We ran PBEsol on HSE06 geometries on iron replacing silicon (Fe_Si) in 4H-silicon carbide [P63mc, No. 186] (4H polytype, charge -2, spin 2, on the hexagonal site of Si, about Cs symmetry, nucleus: C with 3 Si at 1.82 Å and 1 Fe at 2.04 Å, 2.04 Å from the atom with the most spin, mean of 2 alike) (remark: sensitive to the k-mesh) and found that its isotropic ¹³C hyperfine coupling constant is -2.16 MHz, its b(¹³C) (where A∥ = a + 2b) is 2.11 MHz and its spin-up minus spin-down electron count in the atom's Voronoi cell is 0.097 electrons.